First-principles data

DFT (PBE) gives a neutral vacant platinum site (next to 4 Bi, 1 La and 3 Lu) in Bi₂Pt₂LaLu [R3m, no. 160] (supercell of 24 atoms) an avg. 1NN radial relaxation around the defect (+ outward, − inward) of -0.047 angstrom and a largest atomic shift in the host crystal of 0.130 angstrom. DFT (PBEsol) predicts that neutral antisite nickel on the silicon sublattice in NiVSi [F4̄3m, no. 216] (supercell of 24 atoms) has an avg. 1NN radial relaxation around the defect (+ outward, − inward) of 0.092 angstrom and a largest atomic shift in the host crystal of 0.092 angstrom. r2SCAN meta-GGA gives a neutral Ta vacancy (site 1 of 2) in Ta3TiC4 [Cmmm] (32-atom cell) an avg. 1NN radial relaxation around the defect (+ outward, − inward) of 0.059 angstrom and a largest atomic shift in the host crystal of 0.144 angstrom. DFT (PBEsol) gives neutral antisite lanthanum on the iron sublattice in Fe₂LaSrO₆ [R32, no. 155] (supercell of 40 atoms) an avg. 1NN radial relaxation around the defect (+ outward, − inward) of 0.244 angstrom and a largest atomic shift in the host crystal of 0.487 angstrom.